Calculated properties

[DFT-LDA] zinc-blende ZnSe (space group F-43m), at 2 GPa: calculated band gap = 1.40 eV [measured: ZnSe (F-43m) at ambient pressure: band gap = 2.7 eV (bulk)]